Q: What does PBEsol give for rhombohedral InKSe$_2$ (R$\bar{3}$m, no. 166) (in the unit cell of AgInSe$_2$)?
A: The bulk modulus is 98 GPa.

Q: What does PET-OMAD-S (machine-learned potential) give for cubic ordered Mg$_{0.5}$Zn$_{0.5}$Pt$_3$ (Fm$\bar{3}$m, no. 225) (biaxially strained by -1.6% in the (111) plane)?
A: The volume is 14 Å³ per atom.